DFT results

When BaNd2BeO5 in I4/mcm is calculated with DFT-r2SCAN, the heat of formation is -3.31 eV atom⁻¹. We ran DFT-HSE06 on half-Heusler ScNiSb in F-43m and found that its heat of formation is -1.05 eV atom⁻¹. We ran DFT-r2SCAN on RuSb₃Zr₅ in P6₃/mcm and found that its heat of formation is -0.72 eV atom⁻¹. When H₄Lu₂O₂Sr in P-3m1 is calculated with DFT-r2SCAN, the heat of formation is -1.80 eV atom⁻¹. When Mn₂Re in P6₃/mmc is calculated with DFT-r2SCAN, the heat of formation is 0.05 eV atom⁻¹. When As₂HgSn₂ in R-3m is calculated with r2SCAN+rVV10, the heat of formation is 0.02 eV atom⁻¹. We ran r2SCAN+rVV10 on PbSbTe in P3m1 and found that its heat of formation is -0.26 eV atom⁻¹. When CdDy₂Ge₂ in P4/mbm is calculated with DFT-PBEsol, the heat of formation is -0.79 eV atom⁻¹.